Calculated properties

Compound  Symmetry  System  Functional  Computed band-gap energy [eV]  observed
CsPbFBr2  P4/mmm  -2.25% uniaxial strain along [110]  GLLB-SC  2.9  -
Mn2STe  Pm  +1.5% uniaxial strain along [100]  DFT-PBEsol  0.2  -
Cs2SnBr3I3  R3m  -2% biaxial strain in the (11-20) plane  DFT (r2SCAN)  0.9  unstrained Cs2SnBr3I3 (cubic, Fm-3m): band gap 1.43 eV
Fe1 Ni6 Os1  C2/m  -  DFT-PBEsol  0.0  -
Co1 Ge1 Pd1 Si1  Pmn21  -  DFT (r2SCAN)  0.0  -
As1 K1 O2  Pbcm  (100)-plane biaxial strain: -2%  SCAN  3.9  -
Ga2 In2 S1 Se3  P3m1  (0001)-plane biaxial strain: -1%  PBE0@PBE  2.0  -
2H-WTe2  -  -  GW (G0W0@PBE)  1.1  WTe2 (1T', 6-layer polytype): band gap 0.06 eV (quantum spin Hall monolayer on bilayer graphene/6H-SiC, ARPES)